Zn-doped wurtzite AlN with 18.8% cation substitution and compensating N vacancies on 6.25% of N sites (stress-free, one quasi-random Al39Zn9N45 cell, single domain) was studied in DFT (r2SCAN) (remark: not checked against measurements), where its piezoelectric constant e33 equals 1.35 C/m², its piezoelectric constant e31 equals -0.48 C/m², its piezoelectric constant e15 equals -0.28 C/m² and its effective thin-film piezoelectric coefficient e31,f equals -0.91 C/m².